Calculations on VCr in Pm-3m with PET-OMat-S (machine-learned potential) yield a polycrystalline longitudinal sound velocity of 6.147 km s⁻¹, an aggregate shear-wave velocity VS of 2.431 km s⁻¹ and a Debye temperature derived from elastic moduli of 354.5 K.